Calculated properties

Compound  Space group  System  lab value  Theory  Remark  Result
AlB7N8  Pmm2  -  -  PET-MAD-S 1.6+D3(BJ) (machine-learned potential)  -  atomic volume 10.1 Å³/atom
AlZrCN  P4/mmm  -1.5% biaxial strain in the (001) plane  -  PBEsol  without LO-TO splitting  highest optical phonon frequency at Γ 596 cm^-1
Si-III  -  +3% biaxial strain in the (001) plane  unstrained Si (Fd-3m): highest zone-centre phonon = 520 cm⁻¹ (Raman scattering)  LDA  without LO-TO splitting  highest optical phonon frequency at Γ 439 cm^-1
Ag5NiSn2  Pmm2  +2% uniaxial strain along [100]  -  PET-OMat-S (machine-learned potential)  -  energy relative to the unstrained structure 1.387 meV/atom; applied uniaxial stress (σ > 0 for tension) 1.195 GPa
ordered GaP0.625As0.375  Pm  -  -  PBE  -  heat of formation -0.38 eV per atom
Mn2Co2N  P4/mmm  -2% biaxial strain in the (110) plane  -  AM05  -  DOS within ~0.2 eV of E_F 1.317 states/eV per atom; spin polarization P close to the Fermi level 15.34 %; largest on-site spin moment 1.762 μB
Mg2ZnO3  P-3m1  -  -  GW (G0W0 from PBEsol)  -  calculated min. direct gap 5.313 eV
Hf3NbSe8  Pm-3m  at 4.5 GPa  -  CHGNet 0.3.0 (machine-learned potential)  -  atomic volume 22.7 Å³/atom